Computed values

AgZn$_2$GaS$_2$Se$_2$ (space group Cm, No. 8)
functional: HSE
calculated electronic band gap: 1.43 eV

CuGe$_2$O$_5$ (space group P$\bar{1}$, No. 2), on the lattice of CdGe2O5
functional: GGA-PBEsol
magnetic moment: 0.12 Bohr magnetons per atom